crystal & method & remark & upper bound on log10(reaction probability per collision) at 100 °C (high-pressure limit) & upper bound on log10(reaction probability per collision) at 200 °C (high-pressure limit) & upper bound on log10(reaction probability per collision) at 300 °C (high-pressure limit) & upper bound on log10(reaction probability per collision) at 400 °C (high-pressure limit) \\
\hline
the gas-phase ligand exchange WH3(O)F + AlH3 → WH4(O) + AlH2F & collision-limit rate theory on ωB97M-V//ωB97X-D3(BJ) & not checked against measurements; no saddle was found, and the real rate may be far lower; the pair may be trapped as a complex & -0.6 & -0.4 & -0.3 & -0.2 \\